DFT results

We ran rVV10 on TaCu₃Al₂ (P6₃/mmc, hexagonal) and found that its average DOS within approximately ±0.4 eV of the Fermi level is 0.356 states/eV per atom.

We ran DFT-PBEsol on BaNbSb₂O₈ (P3̄m1, trigonal) and found that its average DOS within approximately ±0.4 eV of the Fermi level is 0.208 states/eV per atom.